When Si migration by the vacancy mechanism in NbB2 (space group P6/mmm) (on Nb's site, paired with a vacancy of Nb) is calculated with RPBE on r2SCAN geometries (remark: the same calculation in r2SCAN missed its lab check; a structure wasn't relaxed in its final electronic state; an upper bound), the activation energy of diffusion at a fixed vacancy concentration is 3.52 eV.

We ran r2SCAN on titanium diffusing by the vacancy mechanism in orthorhombic C1 Mo2 (space group Pbcn) (on Mo's site, paired with a vacancy of Mo, axes a < c < b) (remark: this method missed its lab check) and found that its activation energy of diffusion at a fixed vacancy concentration is 2.65 eV.

We ran optB86b-vdW on r2SCAN geometries on hafnium diffusing by the vacancy mechanism in hexagonal N1 Nb1 (space group P-6m2) (on Nb's site, paired with a vacancy of Nb) (remark: the same calculation in r2SCAN missed its lab check) and found that its activation energy of diffusion at a fixed vacancy concentration is 2.77 eV.

We ran RPBE on r2SCAN geometries on calcium diffusing by the vacancy mechanism in hexagonal Al1 C1 Ti2 (space group P63/mmc) (on Al's site, paired with a vacancy of Al) (remark: the same calculation in r2SCAN missed its lab check; a structure wasn't relaxed in its final electronic state) and found that its activation energy of diffusion at a fixed vacancy concentration is 0.77 eV.

We ran r2SCAN on hafnium diffusing by the vacancy mechanism in hexagonal C1 Mo1 (space group P-6m2) (on Mo's site, paired with a vacancy of Mo) (remark: this method missed its lab check) and found that its activation energy of diffusion at a fixed vacancy concentration is 2.55 eV.

We ran RPBE on r2SCAN geometries on Sn migration by the vacancy mechanism in OsAl (space group Pm-3m) (on Al's site, paired with a vacancy of Al) (remark: the same calculation in r2SCAN missed its lab check; an upper bound) and found that its activation energy of diffusion at a fixed vacancy concentration is 3.33 eV.

We ran r2SCAN on calcium diffusing by the vacancy mechanism in hexagonal Nb1 Si2 (space group P6222) (on Si's site, paired with a vacancy of Si) (remark: this method missed its lab check) and found that its activation energy of diffusion at a fixed vacancy concentration is 0.40 eV.

When Mn migration by the vacancy mechanism in TiSi2 (space group Cmcm) (on Ti's site, paired with a vacancy of Ti, axes a < c < b) is calculated with PBEsol on r2SCAN geometries (remark: the same calculation in r2SCAN missed its lab check; an upper bound), the activation energy of diffusion at a fixed vacancy concentration is 4.52 eV.

When nickel diffusing by the vacancy mechanism in tetragonal Al3 Nb1 (space group I4/mmm) (on Al's site, paired with a vacancy of Al) is calculated with r2SCAN (remark: this method missed its lab check), the activation energy of diffusion at a fixed vacancy concentration is 1.96 eV.

When yttrium diffusing by the vacancy mechanism in cubic Hf1 N1 (space group Fm-3m) (on Hf's site, paired with a vacancy of Hf) is calculated with optB86b-vdW on r2SCAN geometries (remark: the same calculation in r2SCAN missed its lab check), the activation energy of diffusion at a fixed vacancy concentration is 4.68 eV.

We ran RPBE on r2SCAN geometries on Ir migration by the vacancy mechanism in Ni2Al3 (space group P-3m1) (on Ni's site, paired with a vacancy of Ni) (remark: the same calculation in r2SCAN missed its lab check) and found that its activation energy of diffusion at a fixed vacancy concentration is 2.85 eV.

When Ir migration by the vacancy mechanism in WC (space group P-6m2) (on W's site, paired with a vacancy of W) is calculated with PBEsol on r2SCAN geometries (remark: the same calculation in r2SCAN missed its lab check), the activation energy of diffusion at a fixed vacancy concentration is 3.72 eV.

When tin diffusing by the vacancy mechanism in hexagonal C2 Si1 Ti3 (space group P63/mmc) (on Si's site, paired with a vacancy of Si) is calculated with PBEsol on r2SCAN geometries (remark: the same calculation in r2SCAN missed its lab check), the activation energy of diffusion at a fixed vacancy concentration is 0.87 eV.

We ran optB86b-vdW on r2SCAN geometries on gold diffusing by the vacancy mechanism in cubic Ru1 Si1 (space group Pm-3m) (on Si's site, paired with a vacancy of Si) (remark: the same calculation in r2SCAN missed its lab check; may not be converged with the cell's size) and found that its activation energy of diffusion at a fixed vacancy concentration is 2.07 eV.

When Fe migration by the vacancy mechanism in V2N (space group P-31m) (on V's site, paired with a vacancy of V) is calculated with r2SCAN (remark: this method missed its lab check), the activation energy of diffusion at a fixed vacancy concentration is 2.29 eV.

We ran r2SCAN on germanium diffusing by the vacancy mechanism in hexagonal Al1 C1 V2 (space group P63/mmc) (on Al's site, paired with a vacancy of Al) (remark: this method missed its lab check) and found that its activation energy of diffusion at a fixed vacancy concentration is 0.62 eV.

We ran optB86b-vdW on r2SCAN geometries on zirconium diffusing by the vacancy mechanism in tetragonal Si2 W1 (space group I4/mmm) (on W's site, paired with a vacancy of W) (remark: the same calculation in r2SCAN missed its lab check; may not be converged with the cell's size; an upper bound) and found that its activation energy of diffusion at a fixed vacancy concentration is 6.45 eV.

When calcium diffusing by the vacancy mechanism in cubic Al2 Pt1 (space group Fm-3m) (on Al's site, paired with a vacancy of Al) is calculated with RPBE on r2SCAN geometries (remark: the same calculation in r2SCAN missed its lab check), the activation energy of diffusion at a fixed vacancy concentration is 0.28 eV.

When Sb migration by the vacancy mechanism in TaN (space group P-6m2) (on Ta's site, paired with a vacancy of Ta) is calculated with r2SCAN (remark: this method missed its lab check), the activation energy of diffusion at a fixed vacancy concentration is 3.28 eV.

We ran PBEsol on r2SCAN geometries on bismuth diffusing by the vacancy mechanism in cubic Ni3 Si1 (space group Pm-3m) (starting from Bi on Ni's site and a vacancy of Ni, whose lowest pair has Bi moved to Si's site) (remark: the same calculation in r2SCAN missed its lab check; an upper bound) and found that its activation energy of diffusion at a fixed vacancy concentration is 0.59 eV.

We ran RPBE on r2SCAN geometries on Ga migration by the vacancy mechanism in RhSi (space group Pnma) (on Si's site, paired with a vacancy of Si, axes b < a < c) (remark: the same calculation in r2SCAN missed its lab check) and found that its activation energy of diffusion at a fixed vacancy concentration is 0.76 eV.

We ran RPBE on r2SCAN geometries on W migration by the vacancy mechanism in Mo3Si (space group Pm-3n) (on Mo's site, paired with a vacancy of Mo) (remark: the same calculation in r2SCAN missed its lab check; an upper bound) and found that its activation energy of diffusion at a fixed vacancy concentration is 2.97 eV.

When hafnium diffusing by the vacancy mechanism in tetragonal N3 Nb4 (space group I4/mmm) (on Nb's site, paired with a vacancy of Nb) is calculated with r2SCAN (remark: this method missed its lab check), the activation energy of diffusion at a fixed vacancy concentration is 3.96 eV.

We ran optB86b-vdW on r2SCAN geometries on Nb migration by the vacancy mechanism in Pd2Si (space group P-62m) (on Pd's site, paired with a vacancy of Pd) (remark: the same calculation in r2SCAN missed its lab check) and found that its activation energy of diffusion at a fixed vacancy concentration is 1.69 eV.

We ran r2SCAN on palladium diffusing by the vacancy mechanism in cubic Al1 Rh1 (space group Pm-3m) (on Al's site, paired with a vacancy of Al) (remark: this method missed its lab check; may not be converged with the cell's size; an upper bound) and found that its activation energy of diffusion at a fixed vacancy concentration is 3.32 eV.

We ran PBEsol on r2SCAN geometries on molybdenum diffusing by the vacancy mechanism in orthorhombic Si1 Ti1 (space group Pnma) (on Ti's site, paired with a vacancy of Ti, axes b < c < a) (remark: the same calculation in r2SCAN missed its lab check) and found that its activation energy of diffusion at a fixed vacancy concentration is 3.67 eV.

We ran optB86b-vdW on r2SCAN geometries on V_{N}-mediated Sb_{N} diffusion in tetragonal N2 Ta1 Ti1 (space group I41/amd) (an ordered alloy) (remark: the same calculation in r2SCAN missed its lab check) and found that its activation energy of diffusion at a fixed vacancy concentration is 1.82 eV.

When platinum diffusing by the vacancy mechanism in orthorhombic Si2 Zr1 (space group Cmcm) (on Si's site, paired with a vacancy of Si, axes c < a < b) is calculated with optB86b-vdW on r2SCAN geometries (remark: the same calculation in r2SCAN missed its lab check), the activation energy of diffusion at a fixed vacancy concentration is 1.96 eV.

When Cd migration by the vacancy mechanism in RuTi (space group Pm-3m) (on Ti's site, paired with a vacancy of Ti) is calculated with r2SCAN (remark: this method missed its lab check; may not be converged with the cell's size; an upper bound), the activation energy of diffusion at a fixed vacancy concentration is 2.76 eV.

When nickel diffusing by the vacancy mechanism in tetragonal Al3 Ru2 (space group I4/mmm) (on Ru's site, paired with a vacancy of Ru) is calculated with RPBE on r2SCAN geometries (remark: the same calculation in r2SCAN missed its lab check; an upper bound), the activation energy of diffusion at a fixed vacancy concentration is 2.83 eV.

We ran optB86b-vdW on r2SCAN geometries on Fe migration by the vacancy mechanism in NiSi2 (space group Fm-3m) (on Ni's site, paired with a vacancy of Ni) (remark: the same calculation in r2SCAN missed its lab check) and found that its activation energy of diffusion at a fixed vacancy concentration is 4.18 eV.

When calcium diffusing by the vacancy mechanism in cubic Al1 Ni1 (space group Pm-3m) (on Al's site, paired with a vacancy of Al) is calculated with optB86b-vdW on r2SCAN geometries (remark: the same calculation in r2SCAN missed its lab check), the activation energy of diffusion at a fixed vacancy concentration is 1.50 eV.